| crystal | space group | theory | result |
|---|---|---|---|
| Cu2In2Hf3Se8 | C2/m | r2SCAN | electron effective mass m* 0.65 mₑ |
| marcasite-type nickel diselenide | - | r2SCAN | nickel 3d occupation number per atom 8.6; barycentre of the filled part of the Ni 3d band referenced to the valence band edge Ev -2.73 eV; selenium 4p occupation number per atom 4.4; barycentre of the filled part of the Se 4p band referenced to the valence band edge Ev -4.09 eV |